Calculated properties

With DFT-r2SCAN, we obtain for GaO (Immm, No. 71) a volume of 13.4 Å³/atom. Calculations on Cd<sub>3</sub>La<sub>4</sub>Ge (P4/mmm, No. 123) with DFT-r2SCAN yield a volume of 29.3 Å³/atom. Calculations on TiNbO<sub>4</sub> (Pmma, No. 51) with DFT-PBEsol (remark: doubtful) yield a volume of 17.9 Å³/atom. Calculations on Mg4La4BiSb3O2 (Amm2) with MACE-MPA-0 (machine-learned potential) yield a volume of 24.1 Å³/atom.